Simulation summary

Crystal	Space group	Case	Functional	Remark	Result
LaFe2SnO6	P1	-	r2SCAN+U	-	single-axis rms displacement u_rms (La, 0 K) 0.036 Å; single-axis rms displacement u_rms (Fe, 0 K) 0.041 Å; single-axis rms displacement u_rms (Sn, 0 K) 0.031 Å; single-axis rms displacement u_rms (O, 0 K) 0.056 Å
monoclinic gadolinium oxyorthosilicate	-	-	GGA-PBEsol	without LO-TO splitting	highest-frequency Γ mode without LO–TO splitting 1006 cm⁻¹
AlNbO4	Pnc2	-	r2SCAN meta-GGA	-	maximum thickness-shear electromechanical coupling coefficient k² 13.4 %; maximum effective transverse piezoelectric stress constant of a clamped thin film 1.96 C m⁻²; max. energy harvesting FoM 18.9 GPa
Mg2Te3O8	C2/c	electrons as charge carriers	r2SCAN + SOC	-	S (900 K, doping 1e+18 cm⁻³) -769 μV K⁻¹; S (900 K, doping 1e+19 cm⁻³) -571 μV K⁻¹; S (900 K, doping 1e+20 cm⁻³) -372 μV K⁻¹; S (900 K, doping 1e+21 cm⁻³) -174 μV K⁻¹